Computed values

Q: What does DFT-LDA give for C3Mg2N6Zn (No. 12) (remark: doubtful: it includes the strain energy of another functional's geometry)?
A: The alloy formation enthalpy from the R-3m parent compounds MgCN2 and ZnCN2 is 1.735 meV/atom.

Q: What does DFT-LDA give for C3MgN6Zn2 (No. 12) (remark: doubtful: it includes the strain energy of another functional's geometry)?
A: The alloy formation enthalpy from the R-3m parent compounds MgCN2 and ZnCN2 is 1.365 meV/atom.